Calculated properties

## Bi2O2Te (I4/mmm)
CHGNet 0.3.0 (machine-learned potential) results
c44: 1.63 GPa
Poisson's ratio (Voigt–Reuss–Hill average): 0.447
polycrystalline P-wave velocity: 2.981 km s⁻¹
isotropic aggregate VS: 0.925 km s⁻¹
ΘD (elastic): 113.7 K